First-principles data

We ran r2SCAN meta-GGA on monoclinic Te2SeSO8 in Cm and found that its volume per atom is 15 A^3/atom.
We ran HSE06 hybrid DFT on rhombohedral SnAu5 in R32 (under an applied pressure of 10 GPa) and found that its lowest zone-center optical phonon frequency (negative if imaginary) is 47.62 cm-1.
We ran r2SCAN+SOC on Hf2PdSb3 in P-4m2 and found that its DOS within ~0.2 eV of EF is 0.456 states/eV per atom.
When rhombohedral Fe3Cd2Si in R-3m is calculated with SevenNet-0 (machine-learned potential) (remark: without LO-TO splitting), the highest optical phonon frequency at Γ is 383 cm-1.